Simulation summary

According to r2SCAN+rVV10//rev-vdW-DF2, the dissociation of adsorbed NH$_3$ into adsorbed NH$_2$ and H on Ir(111) with 1.9 preadsorbed Cp ligands per nm² (1.61 nm² surface supercell) (remark: not checked against measurements; the layer rearranges into a lower form than its reference; the layer has a lower arrangement that the search missed) has a reaction energy E$_{rxn}$, non-interacting separate adsorbates of 0.19 eV.
At the r2SCAN ΔSCF on r2SCAN+rVV10 geometries level, a C atom (in C12H33HfN4; bonded to 3 H and C; C-C 1.53 Å; one of 3 alike) of reacted Hf(NEtMe)4 (turned into C12H33HfN4 (with H from the slab, on O)) on α-quartz SiO$_2$(0001) with a geminal silanol density of 9.7 nm⁻² (adsorbed at a surface density of 0.70 × 10¹⁴ per cm²) (remark: not checked against measurements; other products may be lower) shows a C 1s core-level shift (CLS) relative to the C atom with 3 H and one C as nearest neighbors in the free Hf(NEtMe)4 molecule of -0.10 eV.